Simulation summary

[DFT-HSE06] regular Al-O bond near the interface of Al2O3 on GaN(0001), 1.1 Å into the amorphous Al2O3 from interface 2, the N face, (000-1), of GaN against Al2O3, total charge 0, reaction: among the atoms of Al-O + HF, a step that breaks Al-O and O-H and forms Al-O and O-H (remark: one path at one site in one model; a more direct path may be much lower; not checked against measurements): activation barrier in the forward direction = 2.39 eV, reverse activation energy = 2.01 eV
[HISS] non-defective O atom near the interface of amorphous Al2O3 on SnO(001), 3.8 Å into the amorphous Al2O3 from interface 1, total charge +1, reaction: O-H → H on another O, sought towards the channel's middle (remark: one path at one site in one model; not checked against measurements): activation barrier in the forward direction = 0.29 eV, reverse activation energy = 2.18 eV, total-energy change from initial to final state = -1.89 eV
[DFT-HSE06] O vacancy near the Al2O3/4H-SiC(0001) interface, 2.9 Å into the amorphous Al2O3 from interface 1, the Si face, (0001), of 4H-SiC against Al2O3, total charge +1, reaction: H in the O vacancy → the vacancy + H on a nearby anion (remark: one path at one site in one model; not checked against measurements): activation barrier in the forward direction = 2.23 eV, reverse activation energy = 1.19 eV, total-energy change from initial to final state = 1.04 eV
[DFT-HSE06] near-interface dangling-bond defect on a Si atom bonded to three C atoms, in SiO2 on the polar (0001)/(000-1) surfaces of 4H-SiC, 0.8 Å into the 4H-SiC from interface 1, the Si face, (0001), of 4H-SiC against SiO2, total charge 0, reaction: among the atoms of Si-H + H2S, a step that breaks Si-H and S-H and forms Si-H, Si-S and O-H (remark: one path at one site in one model; a more direct path may be much lower; not checked against measurements): activation barrier in the forward direction = 1.45 eV, reverse activation energy = 0.55 eV